| compound | case | theory | remark | isotropic HFCC (73Ge) of the atom with the largest spin population, charge state +1 [MHz] |
|---|---|---|---|---|
| V_O near the GeO₂/Ge(111) interface | 2-coordinated site (all Ge) in amorphous GeO₂, 4.7 Å away from interface 1 | DFT-HSE06 | one site in one model; this method missed its lab check | -725.9 |